Within LDA, a 2D slab of SrMg$_2$I$_6$ (space group C2/m) (2 layers) is found to have an ionisation energy of 6.52 eV.